Calculated properties

Task: estimate the PBE0-D3(BJ)/SMD//B3LYP-D4 result for the aqueous cleavage of the B-O bond of [B(OH)3-OSiH3]⁻ (a cluster model of borosilicate glass) by water (helped by H3PO4) (3 further explicit waters, etchant at 1 mol/L, dissociative path) (remark: this method missed its lab check).
Answer: Gibbs energy of the reactant complex relative to the separated reactants (25 °C) -28.2 kJ/mol, Gibbs energy of the first transition state relative to the separated reactants (B-O breaks and 2 H transfers, 25 °C) -10.8 kJ/mol, Gibbs energy of the intermediate relative to the separated reactants (with the bond broken and nothing in its place, 25 °C) -47.6 kJ/mol, Gibbs energy of the second transition state relative to the separated reactants (B-O forms, 25 °C) -0.4 kJ/mol and Gibbs energy of the product complex relative to the separated reactants (25 °C) -8.0 kJ/mol

Task: estimate the LC-ωPBE-D3(BJ)/SMD//B3LYP-D4 result for the aqueous cleavage of the Ga-P bond of Ga(OH)2(H2O)-PH2 (a cluster model of GaP) by OH⁻ (2 further explicit waters, etchant at 1 mol/L, hydrolysis) (remark: this method missed its lab check; includes the metal's uptake of water; the metal may hold too few waters).
Answer: Gibbs energy of the reactant complex relative to the separated reactants (25 °C) -60.0 kJ/mol, Gibbs energy of the first transition state relative to the separated reactants (Ga-O forms and Ga-P breaks, 25 °C) 39.5 kJ/mol, Gibbs energy of the intermediate relative to the separated reactants (with the bond broken and no new group other than water on the metal, 25 °C) 14.7 kJ/mol, Gibbs energy of the second transition state relative to the separated reactants (H transfer, 25 °C) 13.0 kJ/mol and Gibbs energy of the product complex relative to the separated reactants (25 °C) -65.0 kJ/mol

Q: What does LC-ωPBE-D3(BJ)/SMD//B3LYP-D4 give for aqueous-phase Si-C bond scission by acidic hydrolysis (H3O⁺) in the Si(OH)3-C(SiH3)3 cluster model of SiC or SiCO (3 further explicit waters, etchant at 1 mol/L, associative path) (remark: this method missed its lab check; probably too high, as the hydronium must stay beside the bond)?
A: The Gibbs energy of the reactant complex relative to the separated reactants (25 °C) is 31.3 kJ/mol, the Gibbs energy of the first transition state relative to the separated reactants (Si-O forms, 25 °C) is 97.7 kJ/mol, the Gibbs energy of the second transition state relative to the separated reactants (Si-C breaks and 3 H transfers, 25 °C) is 186.9 kJ/mol and the Gibbs energy of the product complex relative to the separated reactants (25 °C) is -27.1 kJ/mol.

Q: What does DLPNO-CCSD(T)/CBS//B3LYP-D4 plus ωB97M-V/SMD solvation give for Si-Si scission by HF(aq) (Si model cluster: Si(SiH3)2(OH)-SiH3) (1 further explicit water, etchant at 1 mol/L, associative path) (remark: this method missed its lab check)?
A: The Gibbs energy of the reactant complex relative to the separated reactants (25 °C) is 20.1 kJ/mol, the Gibbs energy of the first transition state relative to the separated reactants (Si-F forms and H transfer, 25 °C) is 109.3 kJ/mol, the Gibbs energy of the first intermediate relative to the separated reactants (adduct, 25 °C) is 72.6 kJ/mol, the Gibbs energy of the second intermediate relative to the separated reactants (with the bond broken and a new group on the center, 25 °C) is 144.8 kJ/mol, the Gibbs energy of the third transition state relative to the separated reactants (H transfer, 25 °C) is 151.2 kJ/mol and the Gibbs energy of the product complex relative to the separated reactants (25 °C) is -83.4 kJ/mol.

Q: What does ωB97M-V/SMD//B3LYP-D4 give for HBr-induced splitting of InCl2(H2O)-SbH2 (InSb model cluster) at its In–Sb bond under aqueous conditions (3 further explicit waters, etchant at 1 mol/L, its parts already together, a path on which the metal first binds the new group) (remark: this method missed its lab check; includes the metal's uptake of water; the metal may hold too few waters)?
A: The Gibbs energy of the reactant complex relative to the separated reactants (25 °C) is 21.5 kJ/mol, the Gibbs energy of the first transition state relative to the separated reactants (In-Br forms, 25 °C) is 29.1 kJ/mol, the Gibbs energy of the first intermediate relative to the separated reactants (with the bond whole and a new group other than water on the metal, 25 °C) is -11.1 kJ/mol, the Gibbs energy of the second transition state relative to the separated reactants (H transfer, 25 °C) is 70.2 kJ/mol, the Gibbs energy of the second intermediate relative to the separated reactants (with the bond whole and a new group other than water on the metal, 25 °C) is 14.2 kJ/mol and the Gibbs energy of the third transition state relative to the separated reactants (In-Sb breaks, 25 °C) is 20.3 kJ/mol.

Q: What does ωB97M-V/C-PCM//B3LYP-D4 give for the hydrolytic scission of the Si–O linkage of Si(NHSiH3)2(OH)-OSiH3, a molecular model of silicon oxynitride, facilitated by H3PO4 in aqueous medium (3 further explicit waters, etchant at 1 mol/L, associative path) (remark: this method missed its lab check)?
A: The Gibbs energy of the reactant complex relative to the separated reactants (25 °C) is 47.3 kJ/mol, the Gibbs energy of the first transition state relative to the separated reactants (Si-O forms, 25 °C) is 71.3 kJ/mol, the Gibbs energy of the first intermediate relative to the separated reactants (adduct, 25 °C) is 39.1 kJ/mol, the Gibbs energy of the second intermediate relative to the separated reactants (adduct, 25 °C) is 34.0 kJ/mol, the Gibbs energy of the third intermediate relative to the separated reactants (adduct, 25 °C) is 55.7 kJ/mol and the Gibbs energy of the fourth transition state relative to the separated reactants (Si-O breaks, 25 °C) is 67.3 kJ/mol.

Task: estimate the ωB97M-V/SMD//B3LYP-D4 result for the oxidation of the Si–Si bond in the silicon cluster model SiH(SiH3)2-SiH3 by ClO⁻ in aqueous solution (3 further explicit waters, etchant at 1 mol/L, one-step oxidation) (remark: this method missed its lab check).
Answer: Gibbs energy of the reactant complex relative to the separated reactants (25 °C) 36.9 kJ/mol, Gibbs energy of the transition state relative to the separated reactants (2 Si-O bonds form, Si-Si breaks and O-Cl breaks, 25 °C) 55.6 kJ/mol and Gibbs energy of the product complex relative to the separated reactants (25 °C) -444.7 kJ/mol

Q: What does DLPNO-CCSD(T)/CBS//B3LYP-D4 plus ωB97M-V/SMD solvation give for the Si(NH2)3-NH2 + H3PO4 reaction in water (Si–N bond breaking, silicon nitride cluster model) (3 further explicit waters, etchant at 1 mol/L, associative path) (remark: this method missed its lab check)?
A: The Gibbs energy of the reactant complex relative to the separated reactants (25 °C) is -6.7 kJ/mol, the Gibbs energy of the first transition state relative to the separated reactants (Si-O forms and H transfer, 25 °C) is 8.0 kJ/mol, the Gibbs energy of the first intermediate relative to the separated reactants (adduct, 25 °C) is -79.1 kJ/mol, the Gibbs energy of the second intermediate relative to the separated reactants (adduct, 25 °C) is -78.6 kJ/mol, the Gibbs energy of the second transition state relative to the separated reactants (2 H transfers, 25 °C) is -39.2 kJ/mol and the Gibbs energy of the third intermediate relative to the separated reactants (adduct, 25 °C) is -55.3 kJ/mol.

Q: What does LC-ωPBE-D3(BJ)/SMD//B3LYP-D4 give for the aqueous cleavage of the Si-N bond of Si(SiH3)(NH2)2-NHSiH3 (a cluster model of silicon-rich nitride) by acid hydrolysis with H3O⁺ (3 further explicit waters, etchant at 1 mol/L, associative path) (remark: this method missed its lab check)?
A: The Gibbs energy of the reactant complex relative to the separated reactants (25 °C) is -15.0 kJ/mol, the Gibbs energy of the first transition state relative to the separated reactants (Si-O forms, 25 °C) is 1.3 kJ/mol, the Gibbs energy of the first intermediate relative to the separated reactants (adduct, 25 °C) is -18.9 kJ/mol, the Gibbs energy of the second intermediate relative to the separated reactants (adduct, 25 °C) is 3.6 kJ/mol, the Gibbs energy of the third intermediate relative to the separated reactants (adduct, 25 °C) is -44.8 kJ/mol and the Gibbs energy of the product complex relative to the separated reactants (25 °C) is -92.0 kJ/mol.

Q: What does LC-ωPBE-D3(BJ)/SMD//B3LYP-D4 give for the aqueous-phase Ge–O bond-breaking reaction between HCl and Ge(OH)3-OH (3 further explicit waters, etchant at 1 mol/L, its parts already together, associative path) (remark: this method missed its lab check)?
A: The Gibbs energy of the reactant complex relative to the separated reactants (25 °C) is 13.2 kJ/mol, the Gibbs energy of the first transition state relative to the separated reactants (Ge-Cl forms, 25 °C) is 31.2 kJ/mol, the Gibbs energy of the first intermediate relative to the separated reactants (adduct, 25 °C) is 24.1 kJ/mol, the Gibbs energy of the second intermediate relative to the separated reactants (adduct, 25 °C) is 9.1 kJ/mol, the Gibbs energy of the third transition state relative to the separated reactants (Ge-O breaks, 25 °C) is 24.9 kJ/mol and the Gibbs energy of the product complex relative to the separated reactants (25 °C) is 6.5 kJ/mol.

Task: estimate the ωB97M-V/SMD//B3LYP-D4 result for hydrolytic cleavage of the tin–oxygen bond of the SnO2 model compound Sn(OH)2F-OSn(OH)3 by H2O in an aqueous medium (3 further explicit waters, in pure water, hydrolysis) (remark: this method missed its lab check; includes the metal's uptake of water; the metal may hold too few waters; forms with a further bridge, which can be much lower, were left out).
Answer: Gibbs energy of the reactant complex relative to the separated reactants (25 °C) -110.8 kJ/mol, Gibbs energy of the transition state relative to the separated reactants (Sn-O breaks, 25 °C) -66.4 kJ/mol and Gibbs energy of the product complex relative to the separated reactants (25 °C) -78.2 kJ/mol

Task: estimate the r²SCAN-D4/SMD//B3LYP-D4 result for the aqueous cleavage of the Si-C bond of Si(CH3)2(OH)-CH3 (a cluster model of a low-k organosilicate) by OH⁻ (3 further explicit waters, etchant at 1 mol/L, direct path with no adduct) (remark: this method missed its lab check).
Answer: Gibbs energy of the reactant complex relative to the separated reactants (25 °C) 1.9 kJ/mol, Gibbs energy of the transition state relative to the separated reactants (Si-O forms, Si-C breaks and H transfer, 25 °C) 147.8 kJ/mol and Gibbs energy of the product complex relative to the separated reactants (25 °C) -95.5 kJ/mol

Q: What does PBE0-D3(BJ)/SMD//B3LYP-D4 give for the aqueous cleavage of the B-O bond of B(OH)2-OPO(OH)2 (a cluster model of borophosphosilicate glass) by HF with H3O⁺ (3 further explicit waters, etchant at 1 mol/L, its parts already together, associative path) (remark: this method missed its lab check)?
A: The Gibbs energy of the reactant complex relative to the separated reactants (25 °C) is -3.7 kJ/mol, the Gibbs energy of the first transition state relative to the separated reactants (B-F forms, 25 °C) is 33.6 kJ/mol, the Gibbs energy of the intermediate relative to the separated reactants (adduct, 25 °C) is -13.7 kJ/mol, the Gibbs energy of the second transition state relative to the separated reactants (B-O breaks, 25 °C) is 8.9 kJ/mol and the Gibbs energy of the product complex relative to the separated reactants (25 °C) is -13.3 kJ/mol.

Q: What does ωB97M-V/C-PCM//B3LYP-D4 give for the aqueous cleavage of the Sb-O bond of Sb(OH)2-OSb(OH)2 (a cluster model of the native oxide of a III-V compound of Sb) by H3PO4 (3 further explicit waters, etchant at 1 mol/L, associative path) (remark: this method missed its lab check)?
A: The Gibbs energy of the reactant complex relative to the separated reactants (25 °C) is 31.0 kJ/mol, the Gibbs energy of the first transition state relative to the separated reactants (Sb-O forms and H transfer, 25 °C) is 40.4 kJ/mol, the Gibbs energy of the intermediate relative to the separated reactants (adduct, 25 °C) is 6.1 kJ/mol and the Gibbs energy of the product complex relative to the separated reactants (25 °C) is 25.7 kJ/mol.

Q: What does ωB97M-V/SMD//B3LYP-D4 give for the aqueous cleavage of the Si-O bond of Si(OH)-O at a corner of the cage Si4O6, whose other corners bear H (a cluster model of SiO2) by HF (3 further explicit waters, etchant at 1 mol/L, associative path) (remark: this method missed its lab check)?
A: The Gibbs energy of the reactant complex relative to the separated reactants (25 °C) is 28.5 kJ/mol, the Gibbs energy of the first transition state relative to the separated reactants (Si-F forms, 25 °C) is 43.7 kJ/mol, the Gibbs energy of the intermediate relative to the separated reactants (adduct, 25 °C) is 26.0 kJ/mol and the Gibbs energy of the product complex relative to the separated reactants (25 °C) is -59.3 kJ/mol.

Q: What does DLPNO-CCSD(T)/CBS//B3LYP-D4 plus ωB97M-V/SMD solvation give for the aqueous cleavage of the Si-Cl bond of Si(SiH3)3-Cl (a cluster model of silicon after a halogen's etch) by OH⁻ (3 further explicit waters, etchant at 1 mol/L, direct path with no adduct) (remark: this method missed its lab check)?
A: The Gibbs energy of the reactant complex relative to the separated reactants (25 °C) is 49.0 kJ/mol and the Gibbs energy of the product complex relative to the separated reactants (25 °C) is -70.9 kJ/mol.

Task: estimate the ωB97M-V/C-PCM//B3LYP-D4 result for the aqueous reaction of the OH⁻ ion with Ti(OH)3-NHTi(OH)3 (a model cluster for the oxidised surface of titanium nitride) that breaks the Ti–N bond (3 further explicit waters, etchant at 1 mol/L, hydrolysis) (remark: this method missed its lab check; includes the metal's uptake of water; the metal may hold too few waters; forms with a further bridge, which can be much lower, were left out).
Answer: Gibbs energy of the reactant complex relative to the separated reactants (25 °C) -73.5 kJ/mol, Gibbs energy of the transition state relative to the separated reactants (Ti-N breaks and H transfer, 25 °C) -72.4 kJ/mol and Gibbs energy of the product complex relative to the separated reactants (25 °C) -118.6 kJ/mol

Task: estimate the DLPNO-CCSD(T)/CBS//B3LYP-D4 plus ωB97M-V/SMD solvation result for H3O⁺-promoted hydrolysis of the Si–F bond of Si(OH)3-F in aqueous acid (3 further explicit waters, etchant at 1 mol/L, associative path) (remark: this method missed its lab check; probably too high, as the hydronium must stay beside the bond).
Answer: Gibbs energy of the reactant complex relative to the separated reactants (25 °C) 31.7 kJ/mol, Gibbs energy of the first transition state relative to the separated reactants (Si-O forms, 25 °C) 67.2 kJ/mol, Gibbs energy of the intermediate relative to the separated reactants (adduct, 25 °C) 66.3 kJ/mol, Gibbs energy of the second transition state relative to the separated reactants (Si-F breaks and 2 H transfers, 25 °C) 109.3 kJ/mol and Gibbs energy of the product complex relative to the separated reactants (25 °C) 69.6 kJ/mol

Task: estimate the PBE0-D3(BJ)/SMD//B3LYP-D4 result for the aqueous cleavage of the Si-N bond of Si(OH)2-NH in the ring Si(OH)2NH(SiH2NH)3 (a cluster model of silicon nitride) by HF2⁻ (3 further explicit waters, etchant at 1 mol/L, associative path) (remark: this method missed its lab check).
Answer: Gibbs energy of the reactant complex relative to the separated reactants (25 °C) 11.8 kJ/mol, Gibbs energy of the first transition state relative to the separated reactants (Si-F forms, 25 °C) 49.2 kJ/mol, Gibbs energy of the first intermediate relative to the separated reactants (adduct, 25 °C) 35.7 kJ/mol, Gibbs energy of the second transition state relative to the separated reactants (2 H transfers, 25 °C) 55.0 kJ/mol, Gibbs energy of the second intermediate relative to the separated reactants (adduct, 25 °C) 20.2 kJ/mol and Gibbs energy of the third intermediate relative to the separated reactants (adduct, 25 °C) 26.1 kJ/mol

Task: estimate the LC-ωPBE-D3(BJ)/SMD//B3LYP-D4 result for the aqueous cleavage of the Si-O bond of Si(OH)3-OSi(OH)3 (a cluster model of SiO2) by OH⁻ (4 further explicit waters, etchant at 1 mol/L, associative path) (remark: this method missed its lab check).
Answer: Gibbs energy of the reactant complex relative to the separated reactants (25 °C) -32.4 kJ/mol, Gibbs energy of the first transition state relative to the separated reactants (Si-O forms and 2 H transfers, 25 °C) 32.5 kJ/mol, Gibbs energy of the intermediate relative to the separated reactants (adduct, 25 °C) 7.2 kJ/mol, Gibbs energy of the second transition state relative to the separated reactants (Si-O breaks, 25 °C) 27.2 kJ/mol and Gibbs energy of the product complex relative to the separated reactants (25 °C) -10.2 kJ/mol

Task: estimate the PBE0-D3(BJ)/SMD//B3LYP-D4 result for HF2⁻ attack on Si(OH)3-H in water leading to Si–H cleavage (3 further explicit waters, etchant at 1 mol/L, associative path) (remark: this method missed its lab check).
Answer: Gibbs energy of the reactant complex relative to the separated reactants (25 °C) 1.4 kJ/mol, Gibbs energy of the first transition state relative to the separated reactants (Si-F forms and H transfer, 25 °C) 45.1 kJ/mol, Gibbs energy of the intermediate relative to the separated reactants (adduct, 25 °C) 25.7 kJ/mol, Gibbs energy of the second transition state relative to the separated reactants (Si-H breaks and H transfer, 25 °C) 54.3 kJ/mol and Gibbs energy of the product complex relative to the separated reactants (25 °C) -83.4 kJ/mol

Task: estimate the PBE0-D3(BJ)/SMD//B3LYP-D4 result for Si–H bond cleavage in the silicon cluster model SiH(SiH3)2-H by OH⁻ in aqueous solution (no further explicit waters, etchant at 1 mol/L, associative path) (remark: this method missed its lab check; with so few waters the separated reactants lie too high, so the etchant seems too reactive).
Answer: Gibbs energy of the reactant complex relative to the separated reactants (25 °C) 19.3 kJ/mol, Gibbs energy of the first transition state relative to the separated reactants (Si-O forms, 25 °C) 31.0 kJ/mol, Gibbs energy of the intermediate relative to the separated reactants (adduct, 25 °C) -19.1 kJ/mol, Gibbs energy of the second transition state relative to the separated reactants (Si-H breaks and H transfer, 25 °C) 21.2 kJ/mol and Gibbs energy of the product complex relative to the separated reactants (25 °C) -70.3 kJ/mol

Task: estimate the LC-ωPBE-D3(BJ)/SMD//B3LYP-D4 result for the reaction of NH3 with the aluminum silicate model compound Al(OH)2(H2O)-OSi(OH)3 to break the Al–O bond under aqueous conditions (3 further explicit waters, etchant at 1 mol/L, a path on which the metal first binds the new group) (remark: this method missed its lab check; includes the metal's uptake of water; the metal may hold too few waters; forms with a further bridge, which can be much lower, were left out).
Answer: Gibbs energy of the reactant complex relative to the separated reactants (25 °C) -35.1 kJ/mol, Gibbs energy of the first transition state relative to the separated reactants (Al-N forms, 25 °C) 14.2 kJ/mol, Gibbs energy of the first intermediate relative to the separated reactants (with the bond whole and a new group other than water on the metal, 25 °C) -14.2 kJ/mol, Gibbs energy of the second transition state relative to the separated reactants (2 H transfers, 25 °C) 20.4 kJ/mol, Gibbs energy of the second intermediate relative to the separated reactants (with the bond whole and a new group other than water on the metal, 25 °C) 4.3 kJ/mol and Gibbs energy of the third transition state relative to the separated reactants (Al-O breaks, 25 °C) 17.0 kJ/mol

Task: estimate the ωB97M-V/C-PCM//B3LYP-D4 result for Si-N bond breaking by acid hydrolysis (H3O⁺ in water, Si3N4 cluster model SiF3-NHSiH3) (3 further explicit waters, etchant at 1 mol/L, associative path) (remark: this method missed its lab check; probably too high, as the hydronium must stay beside the bond).
Answer: Gibbs energy of the reactant complex relative to the separated reactants (25 °C) 43.8 kJ/mol, Gibbs energy of the first transition state relative to the separated reactants (Si-O forms, 25 °C) 72.3 kJ/mol, Gibbs energy of the first intermediate relative to the separated reactants (adduct, 25 °C) 61.3 kJ/mol, Gibbs energy of the second transition state relative to the separated reactants (2 H transfers, 25 °C) 58.2 kJ/mol and Gibbs energy of the product complex relative to the separated reactants (25 °C) -17.6 kJ/mol